DFT results

Calculations on TaSi3Ge4 (space group Pm) with r2SCAN yield an average of the 4 shortest interatomic distances from the Ta site of 2.527 Å.